Computed values

r²SCAN+U, under hydrostatic pressure predicts that PbNiO3 (space group R3c) has a bulk modulus under hydrostatic pressure of 147 GPa.